DFT results

At the HSE06 level, V_Y^{0} (site 2 of 3) in Y5Zr3N8 (space group R-3m, #166) (32-atom host supercell, chemical potentials taken from the elemental phases) (remark: doubtful: it includes the strain energy of another functional's geometry) shows a formation energy of 4.81 eV.

At the r²SCAN level, a neutral Si-on-C antisite in Ge5Si2C (space group Cm) (32-atom cell, from the pure elements) shows a formation energy of -1.96 eV.

At the r²SCAN level, V_Hf^{0} in Hf4NiAl (space group P4/mcc, #124) (24-atom host supercell, chemical potentials taken from the elemental phases) shows a formation energy of 2.72 eV.

According to vdW-DF-cx, V_Y^{0} in B2 YAg (32-atom simulation cell, Ag-rich chemical potentials) (remark: doubtful: it includes the strain energy of another functional's geometry) has a formation energy of 1.90 eV.

According to PBEsol, V_Ru^{0} (site 1 of 2) in Ti5Ru4Pd (space group P4/mmm, #123) (40-atom host supercell, chemical potentials taken from the elemental phases) has a formation energy of 2.78 eV.

According to HSE06, V_Ti^{0} (site 3 of 3) in Cr2Ti3NbN6 (space group P3m1, #156) (48-atom host supercell, chemical potentials taken from the elemental phases) (remark: doubtful: it includes the strain energy of another functional's geometry) has a formation energy of 3.11 eV.

At the MACE-MPA-0 (machine-learned potential) level, V_Co^{0} (site 1 of 4) in Hf2Co12P7 (space group P-6, #174) (42-atom host supercell, chemical potentials taken from the elemental phases) shows a formation energy of 1.16 eV.

According to mBEEF, Cd_Te^{0} (site 7 of 7) in Cd6ZnTe7 (space group R3m, #160) (42-atom host supercell, chemical potentials taken from the elemental phases) (remark: doubtful: it includes the strain energy of another functional's geometry) has a formation energy of 3.28 eV.

At the SevenNet-l3i5 (machine-learned potential) level, V_O^{0} (site 2 of 2) in BaSr7Ti8O24 (space group Pm-3m, #221) (40-atom host supercell, chemical potentials taken from the elemental phases) shows a formation energy of 4.89 eV.

At the r²SCAN level, V_Sb^{0} in In5As3Sb2 (space group C2/m, #12) (30-atom host supercell, chemical potentials taken from the elemental phases) shows a formation energy of -0.02 eV.

At the PET-OMAD-S (machine-learned potential) level, V_N^{0} in Sc4SnN2S (space group P-6m2, #187) (32-atom host supercell, chemical potentials taken from the elemental phases) shows a formation energy of 4.87 eV.

At the HSE06 level, Sb_As^{0} (next to 1 Al and 3 Ga) in Ga2Al2AsSb3 (space group Pm, #6) (32-atom host supercell, chemical potentials taken from the elemental phases) (remark: doubtful: it includes the strain energy of another functional's geometry) shows a formation energy of 0.37 eV.

According to r2SCAN+SOC, V_Ru^{0} in Ru4Ir5 (space group I4/mmm, #139) (27-atom simulation cell, Ru-rich chemical potentials) (remark: doubtful: it includes the strain energy of another functional's geometry) has a formation energy of 2.56 eV.

At the r²SCAN level, V_Te^{0} (4-fold site) in Pd3Te4 (space group C2/m, #12) (28-atom simulation cell, Pd-rich chemical potentials) shows a formation energy of 0.38 eV.

According to HSE06, N_i^{0} in VPt2Pd (space group P4/mmm, #123) (32-atom host supercell, chemical potentials taken from the elemental phases) (remark: doubtful: it includes the strain energy of another functional's geometry) has a formation energy of 2.69 eV.

According to PBEsol, a neutral Ag vacancy (site 1 of 2) in Ag2CdGeTe4 (space group I-4) (32-atom cell, from the pure elements) has a formation energy of 0.45 eV.